Computed values

[MN15-L] ordered Sc0.25Ga0.5Al0.25N in #115, biaxially strained by -1% in the (110) plane: computed energy gap = 2.76 eV
[DFT-HSE06] β-PbO2 in P42/mnm, -2.4% biaxial strain in the (100) plane: computed energy gap = 0.82 eV; vs measured: unstrained PbO2 (β, P42/mnm): optical gap = 1.7 eV
[DFT-PBEsol] ZnNiY2Si2 in #25, under 7.5 GPa (remark: doubtful: it relaxed to a cell whose proportions differ from the given one's by over 8%): computed energy gap = 0.00 eV
[DFT-HSE06] SiO2 in #1: computed energy gap = 7.57 eV; vs measured: SiO2 (amorphous, fused silica): band gap = 8.9 eV
[SCAN+rVV10] CaCsCO3F in #187: computed energy gap = 4.86 eV
[DFT-HSE06] ordered FrAuSe0.75S0.25 in #44, under 3 GPa: computed energy gap = 2.46 eV
[HSE12] Ga7Cu in #225: computed energy gap = 0.00 eV
[r²SCAN+rVV10] Cs2Cd2BrCl5 in Cm: computed energy gap = 3.68 eV
[DFT (LDA)] BaAl2Se4 in Ama2: computed energy gap = 2.32 eV
[BLYP] Au2Ga2Te3Se in C2, -3.6% biaxial strain in the (001) plane: computed energy gap = 0.00 eV
[DFT-HSE06] ZnAgCu in I4mm: computed energy gap = 0.00 eV
[HSE12s] ordered PtS0.75Se1.25 in #156: computed energy gap = 0.30 eV